First-principles data

Calculations on Si₂Te (Pmmn, #59) with vdW-DF-cx yield a single-layer E_vac − E_VBM (E_vac − EF for a metal) of 4.01 eV, a vacuum level offset ΔE_vac between the two sides of an isolated layer of 0.00 eV, a computed band gap increase from bulk to freestanding monolayer of 0.00 eV, an areal magnetization of an isolated monolayer of 0 μB per nm² and an exfoliation energy per unit area of 33.3 meV/Å².
Calculations on TiTeS (P3m1, #156) with r2SCAN+D4 yield a single-layer E_vac − E_VBM (E_vac − EF for a metal) of 4.92 eV, a vacuum level offset ΔE_vac between the two sides of an isolated layer of 0.33 eV, a computed band gap increase from bulk to freestanding monolayer of 0.00 eV, an areal magnetization of an isolated monolayer of 0 μB per nm² and an exfoliation energy per unit area of 16.8 meV/Å².
Calculations on Ge₂Se (Cmcm, #63) with optB86b-vdW yield a single-layer E_vac − E_VBM (E_vac − EF for a metal) of 4.93 eV, a vacuum level offset ΔE_vac between the two sides of an isolated layer of 0.00 eV, a computed band gap increase from bulk to freestanding monolayer of 0.00 eV, an areal magnetization of an isolated monolayer of 0 μB per nm² and an exfoliation energy per unit area of 24.7 meV/Å².